{"formula": "(101)-oriented Ga2Sn2Bi surface", "sg": "I4/mmm", "case": "7.5 Å thick", "xc": "r²SCAN+rVV10", "remark": "doubtful: it includes the strain energy of another functional's geometry", "E_surf [J m-2]": 0.47}
{"formula": "Si2C", "sg": "I-4m2", "case": "neutral Si vacancy (next to 2 C), supercell of 54 atoms, under silicon-rich conditions", "xc": "r2SCAN", "remark": "doubtful", "energy of formation [eV]": -0.14}